Computed values

Task: estimate the DFT (r2SCAN) result for the (1 0 1) face of triclinic BaP8 (P-1).
Answer: work function 3.68 eV

Task: estimate the r2SCAN+rVV10 result for monoclinic YSb3Se6 (P2_1/m).
Answer: density 5.73 g/cm³, energy above competing phases 46 meV/atom and cohesive energy 3.61 eV/atom

Q: What does DFT (r2SCAN) give for CoNiSi4 (R-3m)?
A: The bulk modulus is 188 GPa.

Task: estimate the r2SCAN+rVV10 result for orthorhombic SrH2Cl4 (Fdd2).
Answer: bulk modulus 10 GPa